Simulation summary

Compound	Space group	Case	Functional	Remark	Shortest distance from Mn to the nearest Mn [Å]	Shortest distance from Mn to the nearest Mo [Å]	Shortest distance from Mo to the nearest Mo [Å]
molybdenum (Mo)	Im-3m, #229	randomly placed Mn atoms on Mo sites, 12.0 per 100 lattice sites, begun with parallel moments	DFT-PBEsol	from only two cells	2.64	2.58	2.58